Computed values

Task: estimate the B3LYP-D4/C-PCM with no outer waters result for [AuCl(OH)(H2O)2]⁺(aq) (singlet, square-planar structure).
Answer: gold–chlorine bond length 2.271 angstrom, Au–O(hydroxide) bond distance 1.943 angstrom, shortest gold–water bond length 2.081 angstrom and greatest gold–oxygen bond length to an aqua ligand 2.091 angstrom

Task: estimate the LAK on r2SCAN geometries result for a Zn atom (bonded to 3 O; 3.66 Å from the defect) at interstitial H (charge -1; as H on metal; nearest metals In at 1.7 Å, Ga at 3.1 Å, Ga at 3.5 Å, Zn at 3.7 Å and Ga at 3.7 Å) in InGaZnO4 (amorphous, low density, 5.24 g/cm³) (remark: such values missed their lab check; a learned potential made the glass; usually not the lowest form at this charge).
Answer: zinc-67 quadrupolar coupling C_Q 48.8 MHz